Task: estimate the optB88-vdW//rev-vdW-DF2 result for the reaction C2H2* → 2 CH* on Si-terminated HfSi(210) (axes b < c < a) (remark: not checked against measurements).
Answer: reaction energy with each species adsorbed separately -0.06 eV

Task: estimate the RPBE//rev-vdW-DF2 result for surface decomposition of NH3* to NH2* + H* on the Al termination of NiAl(100) (remark: not checked against measurements).
Answer: reaction energy with each species adsorbed separately -0.87 eV

Task: estimate the r2SCAN+rVV10 result for the reaction In(CH3)2* → InCH3* + CH3* (decomposition of an adsorbed fragment; the group's CH3 moves to a surface Ga atom that is three or more bonds from its site, and its In atom bonds to a surface As atom that is two bonds from its site) at two bonded surface atoms (Ga-CH3 and As-In(CH3)2) on otherwise clean GaAs(110) (1.35 nm² cell) (remark: not checked against measurements; the surface rearranged as it relaxed).
Answer: ΔE_r (product at best site found) -0.10 eV

Q: What does r2SCAN on r2SCAN+rVV10 geometries give for the reaction Al-O + HCl → Al-Cl + H-O of one molecule with one Al-O bond in HfAl2O5 (amorphous) (one representative site: d(Al–O) = 1.8 Å, attacked Al neighbors 5 O, leaving O neighbors 2 Al + 1 Hf, ∠Al–O–X = 101°, 103° from this bond) (remark: the same calculation in r2SCAN+rVV10 missed its lab check on reaction energies; a learned potential made the glass; other bonds change too; the search is unsure in glasses with a metal; the molecule falls apart with no barrier; the attacked bond doesn't fully break; includes a lasting rearrangement of the glass)?
A: The energy of reaction from the separated gas molecule and glass, negative when energetically favored is 2.96 eV.

Q: What does optB88-vdW//rev-vdW-DF2 give for the reaction AlBrI* → AlBr* + I* on Al-terminated D023-ZrAl3(110) (remark: this method puts whole depositions too far uphill)?
A: The reaction energy with each species adsorbed separately is 0.06 eV.

Task: estimate the r2SCAN+rVV10 result for the ligand transfer F* + Ga(CH3)3 → CH3* + GaF(CH3)2, which hands CH3 to a top Al atom (originally bonded to 2 O and 2 F) on fluorinated α-Al2O3(0001), with 10.2 F per nm² (1.37 nm² cell) (remark: not checked against measurements; the starting site has a lower form).
Answer: energy of reaction between the separated reactants and the separated products 0.33 eV

Q: What does r2SCAN+rVV10 give for the reaction PHC(CH3)3* → PH* + H* + CH2C(CH3)2(g) (β-hydride elimination; the group's β H atom goes to a surface Ge atom that is two bonds from its site) at the two atoms of one dimer (Ge-PHC(CH3)3 and Ge-H) on Ge monolayer on Si(001)-(2×1), bare except at the reaction site (surface supercell of 2.36 nm²) (remark: not checked against measurements)?
A: The reaction energy to the separated products is 1.58 eV, the surface reaction energy excluding product desorption is 1.12 eV and the desorption energy of the gaseous product is 0.46 eV.

Q: What does optB88-vdW//rev-vdW-DF2 give for the surface reaction HCOOH_ads → CHOH_ads + O_ads on Mo(110) with 2.7 × 10¹⁴ cm⁻² of preadsorbed N(CH3)2 (A = 1.12 nm²) (remark: not checked against measurements)?
A: The reaction energy with each species adsorbed separately is -1.28 eV.

Q: What does rev-vdW-DF2 on r2SCAN+rVV10 geometries give for the reaction Al-N + NH3 → Al-NH2 + H-N of one molecule with one Al-N bond in Al3O3N (amorphous) (Al–N 1.92 Å, one bond taken as typical, target Al linked to 2 O and 2 N, outgoing N linked to 4 Al at 100°/101°/113° to the bond) (remark: the same calculation in r2SCAN+rVV10 missed its lab check on reaction energies; a learned potential made the glass; other bonds change too; the search is unsure in glasses with a metal; includes a lasting rearrangement of the glass)?
A: The energy of reaction from the separated gas molecule and glass, negative when energetically favored is 2.12 eV.

Task: estimate the rev-vdW-DF2 result for the reaction Ir(EtCp)(cod)* + O* → Ir(cyclo[CCH2CH2CHCHCH2CH2CH])(EtCp)* + OH* on Ir(100) (cod: 1,5-cyclooctadiene) (remark: this method puts whole depositions too far uphill; an adsorbate's ring lies on the surface, and has nearly left its metal).
Answer: reaction energy with each species adsorbed separately -3.53 eV

Q: What does optB88-vdW//rev-vdW-DF2 give for surface decomposition of MoOBr* to MoBr* + O* on the Si termination of Mo5Si3(110) (remark: this method puts whole depositions too far uphill)?
A: The reaction energy with each species adsorbed separately is -0.11 eV.

Task: estimate the rev-vdW-DF2 result for the reaction AlH3(N(CH3)3)* → AlH3* + N(CH3)3* on Al/Cu-terminated η2-CuAl(001) (axes b < c < a) (remark: this method puts whole depositions too far uphill).
Answer: reaction energy with each species adsorbed separately 0.14 eV

Q: What does HSE06-D3(BJ)//r2SCAN+rVV10 with a ωB97M-V cluster correction give for the etch step (*O)3Si(OH) + HF(g) + NH3(g) → (*O)3SiF + H2O(g) + NH3(g) (HF replacing OH, with NH3 as the proton's relay) on α-quartz SiO2(10-10) with 7.6 vicinal silanols per nm² (1.31 nm² cell) (remark: not checked against measurements)?
A: The net energy change from isolated reactants to isolated products is 0.05 eV, the energy of reaction from infinitely separated reactants to surface-bound products prior to desorption is -1.13 eV and the energy change on desorption of both gaseous product molecules is 1.18 eV.

Task: estimate the RPBE//rev-vdW-DF2 result for the reaction AlH(CH3)2* → AlH(CH3)* + CH3* on Al-terminated θ-CuAl2(001) precovered with 6.8 I per nm² (1.46 nm² cell) (remark: this method puts whole depositions too far uphill; the surface itself rearranges; an adsorbed state may be short-lived).
Answer: reaction energy with each species adsorbed separately 0.12 eV

Task: estimate the optB88-vdW//rev-vdW-DF2 result for the surface reaction CH3_ads → CH2_ads + H_ads on RuAl(110), Al/Ru termination (remark: not checked against measurements).
Answer: reaction energy with each species adsorbed separately -0.24 eV

Task: estimate the rev-vdW-DF2 result for the reaction HCOOH* → COOH* + H* on Rh(211) precovered with 1.7 (EtCp) per nm² (1.78 nm² cell) (remark: not checked against measurements).
Answer: reaction energy with each species adsorbed separately -0.66 eV

Task: estimate the optB88-vdW//rev-vdW-DF2 result for the reaction H2* + Cl* → HCl* + H* on Ru/Si-terminated CsCl-type RuSi(110) precovered with 8.2 Cl per nm² (A = 0.97 nm²) (remark: not checked against measurements; the layer rearranges into a higher form than its reference, and a lower one may exist; the surface itself rearranges; the layer rearranges into a lower form than its reference; the layer has a lower arrangement that the search missed; the search may have missed a lower arrangement of the layer).
Answer: reaction energy with each species adsorbed separately 0.18 eV

Task: estimate the rev-vdW-DF2 result for the reaction Si2H6* → SiH3SiH2* + H* on Co/Si-terminated CoSi(100) precovered with 1.3 iPr-amd per nm² (1.56 nm² cell, iPr-amd: N,N'-diisopropylacetamidinate) (remark: not checked against measurements; it may split as it lands).
Answer: reaction energy with each species adsorbed separately -0.66 eV

Q: What does r2SCAN on r2SCAN+rVV10 geometries give for the reaction Sn-O + HCl → Sn-Cl + H-O of one molecule with one Sn-O bond in SnO2 (amorphous) (for one 1.92 Å Sn–O bond chosen for its low-energy transition state, attacked Sn coordinated by 6 O, leaving O by 2 Sn, Sn–O–Sn angle 140°) (remark: the same calculation in r2SCAN+rVV10 missed its lab check on reaction energies; a learned potential made the glass; other bonds change too; the search is unsure in glasses with a metal; the molecule falls apart with no barrier; the attacked bond doesn't fully break)?
A: The energy of reaction from the separated gas molecule and glass, negative when energetically favored is 0.07 eV.

Q: What does r2SCAN+rVV10 give for the reaction Si-O + NH3 → Si-NH2 + H-O of one molecule with one Si-O bond in amorphous Hf2Si2O5N2 (lowest found in a search over such bonds) (remark: this method missed its lab check on reaction energies; a learned potential made the glass; the search is unsure in glasses with a metal)?
A: The energy of reaction from the separated gas molecule and glass, negative when energetically favored is -0.27 eV.

Q: What does r2SCAN+rVV10//rev-vdW-DF2 give for SiCl3N(CH3)2* → SiCl2N(CH3)2* + Cl* on the Mo/Si-terminated (110) surface of tetragonal MoSi2 (remark: not checked against measurements)?
A: The reaction energy with each species adsorbed separately is -0.84 eV.

Q: What does HSE06-D3(BJ)//r2SCAN+rVV10 give for the etch step (*N)(*O)2Si(NH2) + HF(g) → (*N)(*O)2SiF + NH3(g) (HF replacing NH2) on amorphous Si2N2O surface with 1.7 NH2/nm², 3.4 OH/nm² and 3.4 NH/nm² (Si center, neighbors before reaction O (1.63 Å), O (1.64 Å), N (1.71 Å) and N (1.72 Å), scission of the 1.71 Å bond, 1.18 nm² cell) (remark: not checked against measurements; its edge-sharing tetrahedra may be unusually reactive; one patch of a glass that a learned potential made; one site of one small amorphous model; the surface is metastable, as it has a lower form)?
A: The net energy change from isolated reactants to isolated products is -0.83 eV, the energy of reaction from infinitely separated reactants to surface-bound products prior to desorption is -1.35 eV and the desorption energy of the gas-phase product is 0.52 eV.

Q: What does optB88-vdW//rev-vdW-DF2 give for the reaction HCOOH* + F* → HCOO* + HF* on the Pt(111) surface (remark: not checked against measurements)?
A: The reaction energy with each species adsorbed separately is -0.59 eV.

Q: What does optB88-vdW//rev-vdW-DF2 give for the reaction NH2* + O* → NH* + OH* on Si-terminated ZrSi2(021) (axes c < a < b) (remark: not checked against measurements)?
A: The reaction energy with each species adsorbed separately is 0.55 eV.